First-principles data

PBEsol run on GdCuMnGe2 in I-4m2, No. 119 finished: density of states within about 0.2 eV of the Fermi level = 0.527 states/eV per atom, spin polarisation near the Fermi level = -28.32 %, largest spin moment on one atom = 7.059 μB
mBEEF run on BaAu2 in P6/mmm, No. 191 (remark: doubtful) finished: density of states within about 0.2 eV of the Fermi level = 0.373 states/eV per atom, mean Fermi velocity = 5.789 10⁵ m/s
LDA run on AuInSn in R-3m, No. 166 finished: density of states within about 0.2 eV of the Fermi level = 0.381 states/eV per atom
HSE06 run on Hf5CN4 in I4/m, No. 87, at 6 GPa finished: density of states within about 0.2 eV of the Fermi level = 0.223 states/eV per atom
HSE06 run on MoTiSiGe3 in C2, No. 5 finished: density of states within about 0.2 eV of the Fermi level = 0.252 states/eV per atom, shear modulus (Hill average) = 107.1 GPa, Young's modulus (Hill average) = 261.2 GPa, Poisson's ratio (Hill average) = 0.220, longitudinal speed of sound in a polycrystal = 6.418 km/s, transverse speed of sound in a polycrystal = 3.846 km/s
r2SCAN-L run on Au2Cu3 in I4/mmm, No. 139, at 3 GPa finished: density of states within about 0.2 eV of the Fermi level = 0.288 states/eV per atom
r2SCAN run on Nb2VRh in P4/mmm, No. 123 finished: density of states within about 0.2 eV of the Fermi level = 0.841 states/eV per atom, mean Fermi velocity = 3.075 10⁵ m/s, Drude plasma energy (mean over directions) = 4.206 eV, Drude plasma energy (in the basal plane) = 4.526 eV, Drude plasma energy (along c) = 3.479 eV, resistivity times mean free path, ρλ (mean over directions) = 11.06 10⁻¹⁶ Ω m²
r2SCAN run on ZrNbMoIr in F-43m, No. 216 finished: density of states within about 0.2 eV of the Fermi level = 0.396 states/eV per atom, mean Fermi velocity = 3.801 10⁵ m/s, Drude plasma energy (mean over directions) = 3.551 eV, resistivity times mean free path, ρλ (mean over directions) = 23.16 10⁻¹⁶ Ω m²
r2SCAN run on ZrTiTa2Mo6 in Amm2, No. 38, -1% biaxial strain in the (001) plane finished: density of states within about 0.2 eV of the Fermi level = 0.813 states/eV per atom, energy relative to the unstrained cell = 3.257 meV/atom, mean in-plane stress, positive in tension = -3.160 GPa
LDA run on YPd3Ga4 in P4/mmm, No. 123 finished: density of states within about 0.2 eV of the Fermi level = 0.489 states/eV per atom
HSEsol run on Cu finished: density of states within about 0.2 eV of the Fermi level = 0.224 states/eV per atom, mean Fermi velocity = 14.50 10⁵ m/s
HSE06 run on VMoSi4 in C2/m, No. 12 finished: density of states within about 0.2 eV of the Fermi level = 0.279 states/eV per atom, shear modulus (Hill average) = 164.0 GPa, Young's modulus (Hill average) = 390.9 GPa, Poisson's ratio (Hill average) = 0.192, longitudinal speed of sound in a polycrystal = 8.776 km/s, transverse speed of sound in a polycrystal = 5.420 km/s
optB88-vdW run on FeNi5 in P4/mmm finished: density of states within about 0.2 eV of the Fermi level = 1.310 states/eV per atom, spin polarisation near the Fermi level = -71.46 %, largest spin moment on one atom = 2.569 μB
HSE12s run on TaIr in Cmmm finished: density of states within about 0.2 eV of the Fermi level = 0.556 states/eV per atom, mean Fermi velocity = 5.662 10⁵ m/s
WC run on CaAlLaAg in P4mm, No. 99 (remark: doubtful) finished: density of states within about 0.2 eV of the Fermi level = 0.668 states/eV per atom, mean Fermi velocity = 2.662 10⁵ m/s
MS2 run on MnAu5 in P-62m, No. 189, at 3 GPa finished: density of states within about 0.2 eV of the Fermi level = 0.362 states/eV per atom, spin polarisation near the Fermi level = -21.45 %, largest spin moment on one atom = 4.169 μB